DFT results

formula  space group  system  functional  remark  A_iso(⁴⁷Ti) [MHz]  ⁴⁷Ti anisotropic hyperfine coupling b (A∥ = a + 2b) [MHz]
anatase TiO2  I41/amd  substitutional Co impurity at the Ti site, charge +2, spin 3/2, about C1 symmetry, nucleus: Ti with 6 O at 1.86 to 2.32 Å, 3.13 Å from the atom with the most spin  PBEsol on HSE06 geometries  hardly checked against measurements for such a metal; a lower, rearranged state exists; another electronic state than HSE06's  0.82  -0.09